Computed values

Ga2MgSiAs4 in I-42m, tetragonal, Zn-for-Ga substitution / r2SCAN with HSE06 band edges / ε(0/-) − E_v 0.04 eV / E_c − ε(0/-) 1.51 eV
AlHg2AgTe4 in I-42m, tetragonal, N-for-Te substitution / HSE / ε(0/-) − E_v 0.02 eV / E_c − ε(0/-) 0.95 eV
La2SrS2F4 in I4/mmm, tetragonal, H interstitial / r2SCAN with HSE06 band edges / ε(+/-) − E_v 1.93 eV / E_c − ε(+/-) 0.81 eV
huntite-type NdGa3B4O12, F-for-O substitution, 9e (0.85, 0, 0.5) / HSE (remark: further charges may be stable; 4f levels left out) / ε(+/-) − E_v 5.20 eV / E_c − ε(+/-) 1.44 eV
β-Ga2O3, vacancy-S pair (V_Ga–S_O) / HSE (remark: S_O–v_Ga(+3) can rearrange into a lower defect; S_O–v_Ga can rearrange into a lower defect) / ε(3+/0) − E_v 2.53 eV / E_c − ε(3+/0) 1.65 eV
Al2Sn(BO3)2F2 in I41/amd, interstitial H / r2SCAN with HSE06 band edges / ε(+/-) − E_v 2.96 eV / E_c − ε(+/-) 2.37 eV
Hg2GeSiAs4 in I-4, tetragonal, P-for-Si substitution / r2SCAN+rVV10 with HSE06 band edges / ε(+/0) − E_v 0.09 eV / E_c − ε(+/0) 0.00 eV
AgMgAsO4 in I-4, Cr on Mg's site / r2SCAN with HSE06 band edges (remark: further charges may be stable) / ε(2+/+) − E_v 0.71 eV / E_c − ε(2+/+) 2.81 eV / ε(+/0) − E_v 2.35 eV / E_c − ε(+/0) 1.16 eV
orthorhombic YF3 in Pnma, interstitial Li / HSE (remark: further charges may be stable) / ε(+/0) − E_v 9.17 eV / E_c − ε(+/0) 1.07 eV
tetragonal ErPO4, Cl-for-O substitution / HSE (remark: 4f levels left out) / ε(+/-) − E_v 4.55 eV / E_c − ε(+/-) 3.54 eV
ZrPtBa2O6 in Fm-3m, cubic, antisite Pt on the Zr sublattice / r2SCAN with HSE06 band edges (remark: further charges may be stable) / ε(2-/3-) − E_v 2.71 eV / E_c − ε(2-/3-) 0.60 eV
AlIn3O6 in R-3, rhombohedral, Cl-for-O substitution, 18f site at (0.02, 0.2, 0.4) / r2SCAN with HSE06 band edges (remark: further charges may be stable) / ε(+/0) − E_v 3.31 eV / E_c − ε(+/0) 0.03 eV
CdSO4·H2O in P21/c, monoclinic, N-for-O substitution, 4e (0.28, 0.1, 0.23) / HSE (remark: further charges may be stable) / ε(+/-) − E_v 2.10 eV / E_c − ε(+/-) 3.53 eV
Cd2GeP4 in Pnma, O on P's site, site 4c at 0.1 0.25 0.96 / HSE / ε(+/0) − E_v 0.79 eV / E_c − ε(+/0) 0.48 eV / ε(0/-) − E_v 0.82 eV / E_c − ε(0/-) 0.45 eV
monoclinic HfO2 in P21/c, monoclinic, Lu-F pair (Lu_Hf–F_O) / PBE0 / ε(+/0) − E_v 0.60 eV / ε(0/-) − E_v 6.06 eV
SnAg2GeS4 in Pmn21, orthorhombic, S-site vacancy, Wyckoff site 4b, x = 0.2, y = 0.19, z = 0.59 / r2SCAN with HSE06 band edges (remark: further charges may be stable) / ε(2+/0) − E_v 0.32 eV / E_c − ε(2+/0) 1.87 eV